| Formula | Space group | Functional | Result |
|---|---|---|---|
| Hf₂FeCo | Fm-3m | r²SCAN | average QTAIM atomic volume of Hf 14.0 Å³; average QTAIM atomic volume of Fe 17.5 Å³; average QTAIM atomic volume of Co 17.2 Å³ |
| Th3NpN6 | R-3 | r²SCAN | average QTAIM atomic volume of Th 19.9 Å³; average QTAIM atomic volume of Np 15.2 Å³; average QTAIM atomic volume of N 16.0 Å³ |